DFT results

We ran HISS on hexagonal AlB2(10-11) surface (P6/mmm, hexagonal) (6.1 Å slab) and found that its work function is 4.53 eV.
When orthorhombic NiB(001) surface (Pnma, orthorhombic) (11.8 Å slab) is calculated with DFT-r2SCAN, the work function is 4.79 eV.